Simulation summary

## Al substituting for Si in atomic plane 2 of the interface between amorphous Ti<sub>0.50</sub>(Si,Ge)0.50 and Si<sub>0.5</sub>Ge<sub>0.5</sub> (site 2, coordinated by 2 Ge and 2 Si, sample 3)
r2SCAN (VASP, relaxed) results
E<sub>seg</sub> (bulk → site): -0.509 eV
electron barrier height shift: 0.209 eV
extra volume due to the impurity atom: -4.57 Å^3

## P for Si in plane 2 (site 4, with 4 Si as neighbours) at a contact of amorphous Pt0.50Si0.50 on Si, sample 2
a tunnelling model on r2SCAN (VASP, unrelaxed) results
log10(contact resistivity in ohm-cm²): -9.29

## P in a void of the film (site 1, with 1 Ti, 2 Ge and 4 Si as neighbours) at a contact of amorphous Ti0.50(Si,Ge)0.50 on Si0.5Ge0.5, sample 14
HSE06 with spin–orbit coupling results
E<sub>seg</sub> (bulk → site): 0.8 eV
electron barrier height shift: 0.0143 eV

## Al hop via Si2+–O–Si3+ (rough Si(001)/SiO<sub>2</sub> interface, crossing 31, θ(Si–O–Si) = 172°, ε = +6.0%)
PET-MAD (a learned potential) results
energy change ΔE of the diffusion jump: 1.29 eV
migration barrier: 1.34 eV

## Σ = 11 (113) boundary in rhodium with sulfur segregated to the large-volume substitutional site
r2SCAN (VASP, on a learned potential's structure, coarse mesh) results
ΔE<sub>seg</sub> per defect: -0.958 eV
grain boundary energy per unit area: -0.788 J/m²

## Σ = 11 (113) CSL boundary in copper modeled in a 2-fold cell with one O atom in void 1 and another in void 2
r2SCAN meta-GGA results
ΔE<sub>seg</sub> per defect: -0.754 eV
grain boundary energy per unit area: -0.784 J/m²
grain boundary excess volume: 0.875 Å

## Mo Σ5(310) STGB
PET-MAD (a learned potential, grain ang: 20, relaxed ang: 12) results
grain boundary energy per unit area: 1.63 J/m²
grain boundary excess volume: 0.208 Å

## silicon contacted by amorphous Ti<sub>0.33</sub>Si<sub>0.67</sub> (sample 3) with In in place of Si at site 4 of plane 2 (4 neighboring Si atoms)
HSE06 with spin–orbit coupling results
E<sub>seg</sub> (bulk → site): -1.21 eV
electron barrier height shift: 0.313 eV